Calculations on Zn on Ga's site in InGaZnO4 (P2/m) (Ga and Zn ordered in rows, charge +1, spin 1, about Cs symmetry, nucleus: In with 6 O at 2.15 to 2.23 Å, 4.66 Å from the atom with the most spin) with HSE06 (remark: the isotropic part lacks core polarization) yield a ¹¹⁵In isotropic hyperfine constant of -21.0 MHz and an axial hyperfine parameter b for indium-115 (with A∥ = a + 2b) of 0.29 MHz.
Calculations on an O atom (bonded to 3 Ga; 2.88 Å from the defect) at an O vacancy holding one H (charge +1; as H on metal; the missing O was bonded to 2 Ga and 1 Zn; nearest metals Ga at 1.8 Å, Zn at 2.2 Å, Ga at 2.8 Å, Ga at 3.1 Å and Ga at 3.3 Å) in amorphous Ga-Zn oxide (Ga:Zn = 2:1) with r2SCAN (remark: not checked against measurements; a learned potential made the glass; without the cell's charged background, about 0.2 eV higher per unit of positive charge; with the core hole its sign may differ) yield an initial-state contribution to the O 1s binding energy shift from the average over O atoms in the defect-free film of 0.68 eV and an O 1s binding energy shift in the initial-state approximation, relative to the same atom without the defect of -0.05 eV.
With r2SCAN+rVV10, we obtain for polar orthorhombic (Pca21) Hf0.5Zr0.5O2 with Lu on 6.25% of the cation sites and compensating vacancies on 1.56% of the O sites ((111) film at +2% biaxial strain, one quasi-random Hf15Zr15Lu2O63 cell) a volume per cation of 34.50 Å^3, a ⟨δ_polar⟩ of the anions from fluorite sites of 0.250 Å and an average biaxial film stress σf (compressive negative) of 6.4 GPa.
With r2SCAN+rVV10, we obtain for SiMe3(NMe2) adsorbed on Si0.5Ge0.5(100), with OH on each dimer's Si and H on its Ge, on alternate sides of the row (intact molecule, surface coverage 0.82 nm^-2) (remark: not checked against measurements; one random arrangement of the alloy) an adsorption energy, defined as E(adsorbate/surface) − E(surface) − E(free adsorbate) of -0.86 eV.
With RPBE on r2SCAN geometries, we obtain for an Nb atom inserted into amorphous W2N (inserted into the largest voids, then relaxed, average over sites) (remark: the same calculation in r2SCAN missed its lab check; a learned potential made the glass; other atoms move most in some hops; the glass settled further at some sites; single hops understate the barrier to diffusion) a smallest single-jump activation barrier of 1.45 eV and a transition-state solution energy for the easiest hop, relative to bulk niobium of 1.09 eV.
Calculations on the reaction 2 Ru(C6H6)(chd)(g) + 9 SiH2Cl2(g) → Ru2Si3(s) + 4 C6H6(g) + 6 SiHCl3(g) + 8 H2(g) (chd: 1,3-cyclohexadiene) with RPBE//rev-vdW-DF2 (remark: this method missed its lab check, putting depositions too far uphill) yield a reaction energy from total electronic energies of -5.68 eV, a free energy of reaction, ΔGr, at 200 °C and a partial pressure of 1 bar for each gas of -9.95 eV, a free energy of reaction, ΔGr, at 300 °C and a partial pressure of 1 bar for each gas of -10.69 eV and a free energy of reaction, ΔGr, at 400 °C and a partial pressure of 1 bar for each gas of -11.46 eV.
With LAK on r2SCAN geometries, we obtain for an In atom (bonded to 5 O; to 6 O without the defect; 2.93 Å from the defect) at interstitial H (charge -1; as H on metal; nearest metals Ga at 1.5 Å, Ga at 2.1 Å, In at 2.8 Å, Ga at 2.8 Å and In at 2.9 Å) in a-In-Ga-O (cation ratio In:Ga = 1:2) (remark: such values missed their lab check, which had only other elements; a learned potential made the glass; usually not the lowest form at this charge; the sign means little, as η is near 1) a ¹¹⁵In quadrupolar coupling constant C_Q of -234 MHz.
Calculations on the reaction Si-O + HF → Si-F + H-O of one molecule with one Si-O bond in amorphous MgSiO3 network (single typical site, bond length 1.62 Å, target Si coordination: 4 O, leaving O coordination: 1 Si and 2 Mg, angles to the bond at O: 98°, 130°) with transition-state theory on r2SCAN+rVV10 (remark: not checked against measurements; a learned potential made the glass; other bonds change too; may be several orders of magnitude too high; the search is unsure in glasses with a metal; the highest of 2 saddles; includes the molecule's move from another atom, where it may react more easily; rough, as the saddle's unstable mode wasn't resolved; no tunnelling or back reaction) yield a log10 of the first-order rate constant in s⁻¹ at 25 °C for a molecule adjacent to the bond of -31.6.
With r2SCAN with HSE06 band edges, we obtain for interstitial O in CaF2 (Fm-3m) (with the pure elements as reservoirs) (remark: a lower state may be missing; the guest may have taken a host atom's site; not checked against measurements) a defect formation energy E^f for a mid-gap Fermi level of 2.30 eV and a defect charge state q (EF at midgap) of -1 e.
With PBE0-D3(BJ)//ωB97X-D3(BJ), we obtain for the gas-phase dissociative ionization e⁻ + SeH(SH) → Se(SH) + H⁺ + 2 e⁻ (remark: not checked against measurements) a thermochemical threshold at 0 K of 16.38 eV.
With rev-vdW-DF2, we obtain for SiCl4(ads) on clean Ir(111) (intact molecule, surface coverage 0.98 nm^-2) (remark: the same calculation in r2SCAN+rVV10 missed its lab check; at best metastable, as a reacted form is lower in r2SCAN+rVV10) an adsorption energy, defined as E(adsorbate/surface) − E(surface) − E(free adsorbate) of -0.91 eV.
Calculations on the [HfCl2(H2O)5]²⁺ complex in water (distorted pentagonal bipyramidal, singlet) with ωB97M-V/SMD//B3LYP-D4 with no outer waters yield an IAO-derived charge on the hafnium atom of 1.60 e, a mean IAO partial charge on the Cl ligands of -0.43 e, an average IAO charge per water ligand of 0.25 e and a net atomic charge of the most positive H from IAO population analysis of 0.459 e.
Calculations on the second intermediate in the aqueous cleavage of the Si-O bond of SiF3-OSi(CH3)3 (a cluster model of a silylated oxide or low-k film) by OH⁻ (3 further explicit waters, etchant at 1 mol/L, associative path; at this point: adduct) with B3LYP-D4/C-PCM yield a distance between the central Si and the leaving O of 1.699 Å.
Calculations on a single Ru adatom on one layer of pseudomorphic Mo on Ta(110) with RPBE (remark: the same calculation in r2SCAN+rVV10 missed its lab check on metal adatoms; the added element's arrangement is assumed) yield an energy of adsorption from the free atom (negative for stable adsorption) of -5.604 eV.
With r2SCAN+rVV10 on rescaled rev-vdW-DF2 geometries, we obtain for substitutional N on the Ti site 1.0 Å below the Si-terminated C49-TiSi2(021) surface (axes a < c < b, N relaxes off the site) (remark: the same calculation in rev-vdW-DF2 missed its lab check on pure metals; the real surface would probably be partly covered by its own adatoms; metastable, as a structure with a displaced host atom lies lower) a substitutional impurity formation energy (μ_N set by gaseous NH3 minus 3/2 H2, μ_Ti by bulk solid Ti) of 2.70 eV and an energy of segregation from the corresponding site 4.5 Å deep to this site (negative if favorable) of -1.31 eV.
Calculations on the band of the Ge-H stretch of GeH bonded to Ge and two Si (one mode per cell) at the reacting site after the step NH3(g) → NH2* + H* (at the two atoms of one dimer (bare Ge and bare Ge)) on Si(001)-2×1 with all other surface sites capped by H (lateral cell size 2.4 nm²) with rev-vdW-DF2 (remark: the product may have lower forms) yield a d_avg of the bonds involved in the stretching mode of 1.552 Å.